The Ta-Cl pair (Ta on Cu's site and Cl on Cu's site) in Cu in Fm3̄m (supercell of 108 sites, pair distance 2.48 Å, ideal sites 2.53 Å apart, 4 shared host neighbours) was studied in r2SCAN meta-GGA, where its nearest Cl–Cu separation equals 2.54 Å and its distance of the chlorine atom from its nominal lattice position equals 0.06 Å.